DFT results

Q: What does r2SCAN on HSE06 geometries give for interstitial ruthenium (Ru_i) in wurtzite gallium(III) nitride (charge +1, spin 1/2, about Cs symmetry, nucleus: Ga with 4 N at 1.83 to 2.08 Å and 1 Ru at 2.28 Å, 2.28 Å from the atom with the most spin) (remark: this charge is never the stable one; the isotropic part lacks core polarization; in a test radical the isotropic part was over 25% off the all-electron value)?
A: The A_iso(⁶⁹Ga) is -33.2 MHz and the dipolar hyperfine coupling T(⁶⁹Ga) (A∥ = A_iso + 2T) is 0.85 MHz.

Task: estimate the PBEsol on HSE06 geometries result for Ca on Ga's site next to Li on Ga's site in β-Ga2O3 (C2/m) (charge 0, spin 1/2, on the Ga site with 4 O at a mean 1.84 Å and the Ga site with 6 O at a mean 2.00 Å, about C1 symmetry, nucleus: Ga with 5 O at 1.87 to 2.04 Å, 3.95 Å from the atom with the most spin) (remark: the isotropic part lacks core polarization).
Answer: A_iso(⁶⁹Ga) -5.10 MHz and dipolar hyperfine coupling T(⁶⁹Ga) (A∥ = A_iso + 2T) 0.47 MHz

Task: estimate the PBEsol on HSE06 geometries result for B on Ga's site next to a vacancy of As in zinc-blende GaAs (F-43m) (charge 0, spin 1/2, about Cs symmetry, nucleus: Ga with 4 As at 2.44 to 2.49 Å, 3.9 Å from the atom with the most spin, mean of 2 alike) (remark: this charge is never the stable one; the isotropic part lacks core polarization).
Answer: A_iso(⁶⁹Ga) 68.7 MHz and dipolar hyperfine coupling T(⁶⁹Ga) (A∥ = A_iso + 2T) 1.24 MHz